Computed values

crystal	space group	method	volume [Å³/atom]
TiRhSi	#62	r²SCAN	14.3